DFT results

Task: estimate the B3LYP-D4/C-PCM result for the intermediate in the aqueous cleavage of the Si-H bond of Si(SiH3)(OH)2-H (a cluster model of silicon) by F⁻ with NH4⁺ (3 further explicit waters, etchant at 1 mol/L, its parts already together, associative path; at this point: adduct).
Answer: Si-H bond distance (bond to the leaving group) 1.488 Å, d(Si–F) of the new bond 1.859 Å and ∠(new bond, bond to LG) 87 degrees

Q: What does B3LYP-D4/C-PCM give for the transition state in the aqueous oxidation of the Si-H bond of SiH2(SiH3)-H (a cluster model of silicon) by peracetic acid with HF (3 further explicit waters, etchant at 1 mol/L, its parts already together, one-step oxidation; at this point: Si-O forms, H-O forms, Si-H breaks, O-O breaks and H transfer)?
A: The Si-H bond distance (bond to the leaving group) is 1.564 Å, the modulus of the imaginary frequency ωi is 688 1/cm, the r(Si–O, forming) is 1.827 Å and the entering group–reaction centre–leaving group angle is 62 degrees.

Task: estimate the B3LYP-D4/C-PCM result for the first transition state in the aqueous cleavage of the Si-H bond of Si(SiH3)3-H (a cluster model of silicon) by HF (2 further explicit waters, etchant at 1 mol/L, associative path; at this point: Si-F forms and 2 H transfers).
Answer: Si-H bond distance (bond to the leaving group) 1.501 Å, modulus of the imaginary frequency ωi 82 1/cm, r(Si–F, forming) 1.797 Å and entering group–reaction centre–leaving group angle 88 degrees

Task: estimate the B3LYP-D4/C-PCM result for the first transition state in the aqueous cleavage of the Si-H bond of Si(GeH3)3-H (a cluster model of SiGe) by F⁻ with NH4⁺ (3 further explicit waters, etchant at 1 mol/L, its parts already together, associative path; at this point: Si-F forms).
Answer: Si-H bond distance (bond to the leaving group) 1.539 Å, modulus of the imaginary frequency ωi 80 1/cm, r(Si–F, forming) 2.230 Å and entering group–reaction centre–leaving group angle 178 degrees

Q: What does B3LYP-D4/C-PCM give for the second transition state in the aqueous oxidation of the Si-H bond of SiH2(NH2)-H (a cluster model of hydrogen-rich nitride or polysilazane) by HO2⁻ (3 further explicit waters, etchant at 1 mol/L, multistep oxidation; at this point: H transfer)?
A: The Si-H bond distance (bond to the leaving group) is 1.492 Å and the modulus of the imaginary frequency ωi is 994 1/cm.

Q: What does B3LYP-D4/C-PCM give for the first transition state in the aqueous cleavage of the Si-H bond of Si(OH)-H on an edge of a ten-atom cage cut from silicon and capped with H, as on a (100) face (a cluster model of silicon) by F⁻ with NH4⁺ (3 further explicit waters, etchant at 1 mol/L, its parts already together, associative path; at this point: Si-F forms) (remark: the vibrations don't confirm a saddle)?
A: The Si-H bond distance (bond to the leaving group) is 1.475 Å, the r(Si–F, forming) is 2.420 Å and the entering group–reaction centre–leaving group angle is 73 degrees.